Calculated properties

With hybrid DFT (HSE06), we obtain for C on O's site next to Ga on In's site in bixbyite In2O3 (Ia-3) (charge +3, spin 1/2, on the In site with 6 O at a mean 2.19 Å, about C1 symmetry, nucleus: Ga with 3 O at 1.85 to 1.86 Å and 1 C at 1.91 Å, part of the defect, 3.31 Å from the atom with the most spin) (remark: probably depends on the cell's size; the isotropic part lacks core polarization) a smallest-magnitude principal value of the ⁶⁹Ga hyperfine tensor of 0.79 MHz, a ⁶⁹Ga principal hyperfine coupling constant (second largest in magnitude) of 2.45 MHz and a ⁶⁹Ga A-tensor eigenvalue of largest magnitude of 15.9 MHz. With ωB97X-D3(BJ), we obtain for the gas-phase protonolysis TS for GeCl₄ + PH₃ → GeCl₃PH₂ + HCl (S = 0 pathway) an interatomic distance R(Ge-Cl) of the cleaving bond of 2.95 Å, a Mayer bond order of the scissile germanium–chlorine bond of 0.28, an interatomic distance R(H-P) of the cleaving bond of 1.49 Å, a Mayer bond order of the scissile hydrogen–phosphorus bond of 0.71, a length of the developing germanium–phosphorus bond of 2.30 Å and a Mayer bond order of the forming Ge-P bond of 0.86. Calculations on intact adsorbed HfCl4 on (111)-oriented silicon with its outermost atoms capped 1:1 by OH (coverage = 0.87/nm2) with r2SCAN on r2SCAN+rVV10 geometries (remark: an idealized termination) yield a ΔE_vac (adsorbate-covered minus adsorbate-free surface) of 1.35 eV. Calculations on the gas-phase dissociative electron attachment e⁻ + BBr3(thf) → BBr3⁻ + THF (thf: tetrahydrofuran) with CCSD(T)//ωB97X-D3(BJ) (remark: not checked against measurements) yield a thermodynamic threshold (T = 0 K) of -0.02 eV. With DFT (r2SCAN), we obtain for an O atom (bonded to 1 Ga and 2 Zn; 2.95 Å from the defect) at an O vacancy holding two H (charge +2; as one H on metal and a hydroxyl; the missing O was bonded to 1 Ga and 3 Zn; nearest metals Ga at 1.7 Å, Zn at 2.1 Å, Zn at 2.3 Å, Zn at 2.9 Å and Ga at 3.4 Å) in amorphous Ga-Zn oxide (Ga:Zn = 1:2) (remark: such values missed their lab check; a learned potential made the glass) a ¹⁷O quadrupolar coupling constant C_Q of 5.80 MHz and an asymmetry parameter of the nuclear quadrupole interaction of 0.39. Calculations on a Bi atom occupying a Ga lattice site in beta-Ga₂O₃ (charge +1, spin 1/2, on the Ga site with 6 O at a mean 2.00 Å, about Cs symmetry, nucleus: Ga with 6 O at 1.93 to 2.09 Å, 5.52 Å from the atom with the most spin, mean of 2 alike) with hybrid DFT (HSE06) yield a nuclear quadrupole coupling constant (NQCC) of gallium-69 of 11.9 MHz, a nuclear quadrupole coupling asymmetry η of 0.12, a spin-up minus spin-down electron count in the atom's Voronoi cell of 0.001 electrons and a Ns↑ − Ns↓ in the atom's PAW sphere of 0.001 electrons. Calculations on an ordered monolayer of the silanetriol C2H8O3Si (O-H* + R-Si(OH)3 → O-Si(OH)2R* + H2O, R = ethyl) on 4H-SiC(0001), with one OH on each top Si atom (4.88 molecules per nm², 2 per cell) with BEEF-vdW on rev-vdW-DF2 geometries (remark: not checked against measurements; on the hexagonally stacked one of this polytype's two terraces; the silanes aren't cross-linked) yield an average reaction energy per adsorbate (uncoated surface and gas as reference, negative = favourable) of 0.59 eV. Calculations on the reaction Rh(CH2CHCH2)(CO)2* → Rh(CH2CHCH)(CO)2* + H* on Si-terminated MnP-type RhSi(011) (axes b < a < c) precovered with 3.8 CH2CHCH2 per nm² (surface cell area 1.58 nm²) with RPBE//rev-vdW-DF2 (remark: the layer has a lower arrangement that the search missed; the barrier may be far too high, as the path may not begin at the reactant's lowest pose; the barrier may be too low, as DFT didn't follow the whole path; the reactant is unbound in this method, so this means little) yield an activation energy from the adsorbed reactant of 0.97 eV. Calculations on a defect pair of an In atom occupying a Ga lattice site and a Mn atom occupying a Ga lattice site in GaN (charge +2, spin 1, about C1 symmetry, nucleus: Ga with 4 N at 1.92 to 2.04 Å, 3.24 Å from the atom with the most spin, mean of 2 alike) with r2SCAN on HSE06 geometries yield a nuclear quadrupole coupling constant (NQCC) of gallium-69 of 31.8 MHz and a spin-up minus spin-down electron count in the atom's Voronoi cell of 0.009 electrons. With r2SCAN+rVV10//rev-vdW-DF2, we obtain for the reaction NiCp(NO)(g) + 23/4 O2(g) → Ni(s) + 5 CO2(g) + 1/2 N2(g) + 5/2 H2O(g) (remark: this method missed its lab check, putting depositions too far uphill) an electronic reaction energy ΔEr of -26.34 eV, a ΔrG at 200 °C, pi = 1 bar for every gas of -26.88 eV, a ΔrG at 300 °C, pi = 1 bar for every gas of -27.02 eV and a ΔrG at 400 °C, pi = 1 bar for every gas of -27.17 eV. With harmonic transition-state theory on RPBE//rev-vdW-DF2, we obtain for the reaction Mo((CH3)3CN)2(N(CH3)2)2* → Mo((CH3)3CN)2(N(CH3)2)* + N(CH3)2* on Mo(321) precovered with 1.8 (CH3)3CN per nm² (surface cell area 1.67 nm²) (remark: it may split as it lands; may be too fast, as any rise to the separated fragments isn't counted; the reactant is unbound in this method, so this means little) a log10(kf/s⁻¹) at 200 °C of -6.2, a log10(kf/s⁻¹) at 300 °C of -3.1 and a log10(kf/s⁻¹) at 400 °C of -0.9. With LAK ΔSCF on r2SCAN geometries, we obtain for a Zn atom (with a share of the trapped electrons; neighbours O at 2.01, 2.08 and 2.15 Å; nearest metal In at 2.61 Å; 5.16 Å from the defect) at interstitial H (charge -1; as a hydroxyl; nearest metals Zn at 2.3 Å, Zn at 2.5 Å, Zn at 2.5 Å, Zn at 2.5 Å and In at 2.8 Å) in amorphous In-Zn oxide (In:Zn = 1:5) (remark: not checked against measurements; a learned potential made the glass; it may ionize in a larger cell; metals trap two of the electrons, and in HSE06 such forms are almost never as stable as charge +1; includes a lasting rearrangement of the glass; without the cell's charged background, about 0.2 eV higher per unit of positive charge) a Zn 2p core-level binding energy shift relative to the Zn average in the defect-free film of 0.13 eV. With binary-encounter-Bethe (BEB) theory on G0W0 levels//ωB97X-D3(BJ), we obtain for gaseous HCN (name: hydrogen cyanide) (remark: not checked against measurements) an electron impact energy at maximum σ_ion of 84 eV. With DFT (r2SCAN), we obtain for Cu substituting for Si at the coincidence interface of B20 CoSi(001) with Ta-terminated WC-type TaN(0001) (one solute atom per 1.54 nm², matched at 8:21 surface cells, rotated by 0°, TaN strained by -0.5% and -1.5%) (remark: this method missed its lab check; an idealized interface, with no sites tried inside the TaN; r2SCAN probably overstates its magnetism; the host has moments that may be an artifact; the interface was relaxed in a higher electronic state; the conductor would break within itself first) an effect of solute on work of separation, per solute atom, Rice-Wang (positive = cohesion-enhancing, negative = embrittling), CoSi-side fracture surface carrying the solute of 0.54 eV and an areal change in work of separation caused by the solute (negative if embrittling), solute on the CoSi fracture surface of 0.06 J m⁻². With DFT (r2SCAN), we obtain for Ca on Hf's site next to interstitial Li in monoclinic HfO2 (P21/c) (charge -1, atom: O with 2 Hf at 1.99 to 2.07 Å, 1 Li at 2.04 Å and 1 Ca at 2.26 Å, 2.0 Å from the defect) a ground-state Bader charge of O of -1.32 e and a change in O Bader charge relative to the perfect crystal of -0.03 e. Calculations on the gas-phase dissociative ionization e⁻ + Sn(NMe2) → Sn + NMe2⁺ (rearranged) + 2 e⁻ with CCSD(T)//ωB97X-D3(BJ) (remark: not checked against measurements; an atom's spin-orbit lowering may be too small) yield a thermodynamic threshold (T = 0 K) of 8.31 eV. Calculations on the reaction Ni(CH3C(O)CHC(CH2)O)* → Ni* + CH3C(O)CHC(CH2)O* on Ni/Si-terminated NiSi(010) (axes b < a < c) with RPBE//rev-vdW-DF2 yield an activation energy from the adsorbed reactant of 0.08 eV. Calculations on the reaction Ir(C2H4)2(acac)* + H* → Ir(C2H4)2* + Hacac* on Ir(211) (Hacac: acetylacetone (enol), acac: acetylacetonate) with harmonic transition-state theory on optB88-vdW//rev-vdW-DF2 (remark: the same calculation in rev-vdW-DF2 missed its lab check on barriers; DFT didn't follow the whole path) yield a log10(kf/s⁻¹) at 200 °C, per site at unit coverages of 4.9, a log10(kf/s⁻¹) at 300 °C, per site at unit coverages of 6.4, a log10(kf/s⁻¹) at 400 °C, per site at unit coverages of 7.4 and a log10 of the reverse rate coefficient in s⁻¹ per surface site at 300 °C, for unit coverages of the reacting species of -7.4. With r2SCAN-D4/SMD//B3LYP-D4, we obtain for the aqueous cleavage of the Si-O bond of Si(CH2OH)(OH)2-OSiH3 (a cluster model of a low-k film or a silane's monolayer) by acid hydrolysis with H3O⁺ (3 further explicit waters, etchant at 1 mol/L, associative path) (remark: this method missed its lab check; the change with temperature is unreliable; probably too high, as the hydronium must stay beside the bond) a base-10 logarithm of the per-bond Eyring rate in s⁻¹ at 80 °C and an etchant concentration of 1 mol L⁻¹ of -0.1 and a base-10 logarithm of the per-bond Eyring rate in s⁻¹ at 160 °C and an etchant concentration of 1 mol L⁻¹ of 0.4. Calculations on gaseous Zn(O2CH)2 (name: bis(formato)zinc) with binary-encounter-Bethe (BEB) theory on G0W0 levels//ωB97X-D3(BJ) (remark: not checked against measurements) yield a rate coefficient for ionization by electron impact (Maxwell–Boltzmann distribution, k_BT_e = 2 eV) of 1.2e-16 m³/s, a rate coefficient for ionization by electron impact (Maxwell–Boltzmann distribution, k_BT_e = 3 eV) of 1.2e-15 m³/s, a rate coefficient for ionization by electron impact (Maxwell–Boltzmann distribution, k_BT_e = 5 eV) of 1e-14 m³/s and a rate coefficient for ionization by electron impact (Maxwell–Boltzmann distribution, k_BT_e = 10 eV) of 6.3e-14 m³/s. With LC-ωPBE-D3(BJ)/SMD//B3LYP-D4, we obtain for the HF-mediated oxidation of the Si-Si linkage of cluster Si(SiH₃)₂F-SiH₃ (silicon model) by peracetic acid in H2O (3 additional explicit water molecules, 1 M preassociated etchant, stepwise oxidation) (remark: this method missed its lab check) a Gibbs free energy of the reactant complex relative to the separated reactants at 25 °C of 18.8 kJ/mol, a Gibbs free energy of the intermediate (adduct) relative to the separated reactants at 25 °C of 41.2 kJ/mol, a relative free energy ΔG of transition state 2 (3 H transfers accompanying Si–O formation and rupture of Si–Si and O–O) at 25 °C with the separated reactants taken as zero of 99.7 kJ/mol and a ΔGPC relative to isolated reactants (T = 25 °C) of -497.2 kJ/mol. Calculations on the gas-phase conversion of WOCl₄ to WO(SiCl₃)Cl₃ via silylation by Si₂Cl₆ with release of SiCl₄ with ωB97X-D3(BJ) yield a Δ‡S at 298 K and 1 bar (singlet PES, referenced to separated reactants) of -196.7 J/(mol K) and a zero-point energy of the singlet transition state relative to the separated reactants of 2.3 kJ/mol. With PBEsol on HSE06 geometries, we obtain for Ta on Al's site in α-Al2O3 (R-3c) (charge -3, spin 1/2, about C1 symmetry, nucleus: Ta with 6 O at 2.10 to 2.24 Å, part of the defect and with the most spin) (remark: transition-metal guests' couplings missed their lab check; this charge is never the stable one; much of the isotropic part may be the PAW potential's error; the PAW potential made test molecules' isotropic parts too large; the orbital term is left out, and may be large; the isotropic part lacks core polarization) an A_iso(¹⁸¹Ta) of -107 MHz. Calculations on a freestanding 0.42-nm-diameter nanowire oriented along the [110] direction of TaN (Fm-3m, no. 225) (wire stoichiometry Ta₂N₂, 4 atoms in the 1D unit cell) with DFT (r2SCAN) (remark: not checked against measurements; magnetic here, unlike the bulk, perhaps spuriously) yield an E − E_bulk per atom at 0 K of 1.637 eV per atom and an energy relative to bulk, normalised to the nominal surface area (T = 0 K) of 2.57 J m⁻².